{"formula": "Re₂WIrCu₂S₈", "sg": "I4̄2m, no. 121", "xc": "r²SCAN", "crystal density [g/cm^3]": 8.01, "decomposition energy (negative if stable) [meV/atom]": 46, "cohesion energy [eV per atom]": 4.96}
{"formula": "Ni₃Mn₂Si₃", "sg": "Im3̄m, no. 229", "xc": "r²SCAN", "crystal density [g/cm^3]": 6.48, "decomposition energy (negative if stable) [meV/atom]": 180, "cohesion energy [eV per atom]": 4.64, "DOS at the Fermi level [per eV per atom]": 0.48}
{"formula": "MnGeTeO₆", "sg": "Pna2₁, no. 33", "xc": "r2SCAN+U+rVV10", "crystal density [g/cm^3]": 5.47, "decomposition energy (negative if stable) [meV/atom]": 170}
{"formula": "WIrAu₂Se₆", "sg": "P2₁/m, no. 11", "case": "without spin polarization", "xc": "r2SCAN+rVV10", "crystal density [g/cm^3]": 9.20, "cohesion energy [eV per atom]": 4.24, "DOS at the Fermi level [per eV per atom]": 0.21}
{"formula": "VSnO₃F", "sg": "Pca2₁, no. 29", "xc": "r2SCAN+rVV10", "crystal density [g/cm^3]": 5.80, "decomposition energy (negative if stable) [meV/atom]": 48, "cohesion energy [eV per atom]": 5.41}
{"formula": "NiAs-type CuSn", "sg": "P63/mmc", "xc": "r²SCAN", "crystal density [g/cm^3]": 8.14, "cohesion energy [eV per atom]": 3.57, "DOS at the Fermi level [per eV per atom]": 0.311}
{"formula": "W₄YB", "sg": "I4̄m2, no. 119", "xc": "r²SCAN", "crystal density [g/cm^3]": 14.14, "decomposition energy (negative if stable) [meV/atom]": 105, "cohesion energy [eV per atom]": 7.09, "DOS at the Fermi level [per eV per atom]": 0.52}
{"formula": "Mg5Se3S2", "sg": "C2/m", "xc": "r2SCAN+rVV10", "crystal density [g/cm^3]": 3.66, "decomposition energy (negative if stable) [meV/atom]": 12, "cohesion energy [eV per atom]": 3.89}
{"formula": "RuCrTe₃", "sg": "P2/c, no. 13", "xc": "r2SCAN+rVV10", "crystal density [g/cm^3]": 7.77, "decomposition energy (negative if stable) [meV/atom]": 142, "cohesion energy [eV per atom]": 3.87, "DOS at the Fermi level [per eV per atom]": 0.19}
{"formula": "Co₄V", "sg": "I4/m, no. 87", "xc": "r²SCAN", "crystal density [g/cm^3]": 8.48, "decomposition energy (negative if stable) [meV/atom]": 45, "cohesion energy [eV per atom]": 4.73, "DOS at the Fermi level [per eV per atom]": 0.75}
{"formula": "GaCu₅O₄", "sg": "P2₁/c, no. 14", "xc": "r²SCAN", "crystal density [g/cm^3]": 6.41, "decomposition energy (negative if stable) [meV/atom]": 76, "cohesion energy [eV per atom]": 4.20}
{"formula": "AlMnBO₅", "sg": "Pnma, no. 62", "xc": "r2SCAN+U", "crystal density [g/cm^3]": 3.87, "decomposition energy (negative if stable) [meV/atom]": 71}
{"formula": "Th₃P₂N₂", "sg": "I2₁3, no. 199", "xc": "r²SCAN", "crystal density [g/cm^3]": 9.64, "decomposition energy (negative if stable) [meV/atom]": 468, "cohesion energy [eV per atom]": 6.27}
{"formula": "VAl₂CuN₄", "sg": "I4̄2m, no. 121", "xc": "r²SCAN", "crystal density [g/cm^3]": 4.37, "cohesion energy [eV per atom]": 5.38}
{"formula": "Rh₃WAs₅", "sg": "P2₁/m, no. 11", "xc": "r2SCAN+rVV10", "crystal density [g/cm^3]": 9.55, "decomposition energy (negative if stable) [meV/atom]": 102, "cohesion energy [eV per atom]": 4.98, "DOS at the Fermi level [per eV per atom]": 0.35}
{"formula": "ZnNiZrO5", "sg": "Pbam", "xc": "r2SCAN+U", "crystal density [g/cm^3]": 6.09, "decomposition energy (negative if stable) [meV/atom]": 92}
{"formula": "Na2TcPb", "sg": "P4/nmm", "xc": "r²SCAN", "crystal density [g/cm^3]": 5.59, "decomposition energy (negative if stable) [meV/atom]": 403, "cohesion energy [eV per atom]": 2.59, "DOS at the Fermi level [per eV per atom]": 0.47}
{"formula": "GaNi₃Mn₂", "sg": "C2/m, no. 12", "xc": "r²SCAN", "crystal density [g/cm^3]": 8.11, "decomposition energy (negative if stable) [meV/atom]": 9, "cohesion energy [eV per atom]": 4.22, "DOS at the Fermi level [per eV per atom]": 0.36}
{"formula": "TiPbSr₂O₆", "sg": "P2₁/c, no. 14", "xc": "r²SCAN", "crystal density [g/cm^3]": 6.59, "decomposition energy (negative if stable) [meV/atom]": 33, "cohesion energy [eV per atom]": 5.47}
{"formula": "BiAl₅P₄", "sg": "Pmm2, no. 25", "xc": "r2SCAN+rVV10", "crystal density [g/cm^3]": 3.60, "decomposition energy (negative if stable) [meV/atom]": 44, "cohesion energy [eV per atom]": 4.08, "DOS at the Fermi level [per eV per atom]": 0.10}
{"formula": "Li3O", "sg": "Pmmn", "xc": "r²SCAN", "crystal density [g/cm^3]": 1.32, "decomposition energy (negative if stable) [meV/atom]": 12, "cohesion energy [eV per atom]": 3.37, "DOS at the Fermi level [per eV per atom]": 0.13}
{"formula": "Cd₂AsSe₄F", "sg": "P1, no. 1", "xc": "r2SCAN+rVV10", "crystal density [g/cm^3]": 4.98, "decomposition energy (negative if stable) [meV/atom]": 52, "cohesion energy [eV per atom]": 2.91}
{"formula": "PdLaSb₃", "sg": "Pbcm, no. 57", "xc": "r2SCAN+rVV10", "crystal density [g/cm^3]": 7.79, "decomposition energy (negative if stable) [meV/atom]": -11, "cohesion energy [eV per atom]": 4.24, "DOS at the Fermi level [per eV per atom]": 0.24}
{"formula": "CuNi4Se5", "sg": "Pmma", "xc": "r2SCAN+rVV10", "crystal density [g/cm^3]": 6.96, "decomposition energy (negative if stable) [meV/atom]": 21, "cohesion energy [eV per atom]": 4.04, "DOS at the Fermi level [per eV per atom]": 0.32}